Computed values

formula; case; method; remark; change in apparent activation energy relative to the clean surface, both measured from the gas phase [eV]
reaction MoCp2Cl2* → Mo(cyclo[CCHCHCHCH])CpCl2* + H* on Mo(110) precovered with 11.4 Si per nm²; 1.75 nm² surface supercell; rev-vdW-DF2; "this method missed its lab check on clean surfaces' barriers; the surface itself rearranges; it binds differently on the clean surface"; 2.29
reaction Rh(EtCp)(cod)* → Rh(cod)* + (EtCp)* on Rh(111) precovered with 7.6 O per nm²; 1.57 nm² cell, cod: 1,5-cyclooctadiene; r²SCAN+rVV10//rev-vdW-DF2; "the same calculation in rev-vdW-DF2 missed its lab check on clean surfaces' barriers; the layer has a lower arrangement that the search missed; the layer rearranges into a higher form than its reference, and a lower one may exist; the search may have missed a lower arrangement of the layer; the clean surface's value is doubtful; the saddle is mainly another motion than the bond's breaking; the slab's lower magnetic state isn't used; it binds differently on the clean surface"; 0.71